Simulation summary

amorphous HfO<sub>2</sub> with a surface OH density of 6.7 nm⁻², Hf atom (bonded to 4 O, and to 3 O of the surface) of intact adsorbed Hf(OMe)4, adsorbed at a surface density of 0.84 × 10¹⁴ per cm²
functional: HSE06 ΔSCF on r2SCAN+rVV10 geometries
remark: its lab check passed, but had no case like this; one small patch, and a learned potential made the glass; its calibration, in a metal, may not carry over; less sure for a transition metal in a compound
core-level Hf 4f7/2 binding energy (from the vacuum level of the adsorbate-free surface, calibrated to one measured line): 21.32 eV